First-principles data

Crystal; Symmetry; Theory; Remark; Energy of formation [eV per atom]; observed
Nb3IrPd2; P4/mmm, #123; DFT (LDA); -; -0.43; -
Nb2PtNi; P4/mmm, #123; PET-OMat-S (machine-learned potential); -; -0.40; -
HfNb3Sn2; Amm2, #38; SCAN+rVV10; -; -0.26; -
MgPt6Ag; Fm-3m, #225; rSCAN; -; -0.30; -
Sr2Ge3Al; P-6m2, #187; MACE-MPA-0 (machine-learned potential); -; -0.46; -
Ti2NbCu6; P6/mmm; DFT-HSE06; doubtful: it includes the strain energy of another functional's geometry; -0.01; -
HfAg2; P4/nmm, #129; OFR2; -; -0.05; -
Ta3Mo4; R3m, #160; DFT-r2SCAN; -; -0.14; -
MgScAu2; P63/mmc; DFT-HSE06; doubtful: it includes the strain energy of another functional's geometry; -0.72; -
TiNb2C2; Immm; MACE-MPA-0 (machine-learned potential); -; -0.64; -
AuPSeS; P1; rVV10; -; -0.08; -
InGa3Sb4Se4; Cm, #8; HSE06+D3(BJ); -; -0.37; -
AgHgAlTe3; Cm, #8; DFT-HSE06; -; -0.41; -
Cs2LiRhCl6; P-3m1, #164; DFT-r2SCAN; -; -1.76; -
TiCu2Al; Fm-3m, #225; r²SCAN+SOC; -; -0.34; -
Mg2CdZnO4; P-4m2; SCAN; -; -2.16; -
In3NP2; Imm2, #44; DFT (LDA); -; -0.13; -
KLi2VO4; I-42m, #121; RPA@r²SCAN; -; -2.38; -
NiPd4Al5; P4/mmm; DFT-HSE06; doubtful: it includes the strain energy of another functional's geometry; -0.97; -
Cu2ZnSnS2Se2; Fmm2; rev-vdW-DF2; doubtful: it includes the strain energy of another functional's geometry; -0.46; -
SrSiO3; Pm-3m; DFT-PBEsol; -; -2.91; SrSiO3 (C2/c): formation enthalpy = -1633.9 kJ/mol, or -3.3868 eV/atom (298 K)
MgHg3S2Te2; R3m, #160; rev-vdW-DF2; doubtful: it includes the strain energy of another functional's geometry; -0.40; -
Zr5Nb3Pd2; Amm2, #38; DFT-HSE06; doubtful: it relaxed to a cell whose proportions differ from the given one's by over 8%; -0.15; -
Sr2PtPd3; R-3m; SCAN+rVV10; doubtful: it includes the strain energy of another functional's geometry; -0.76; -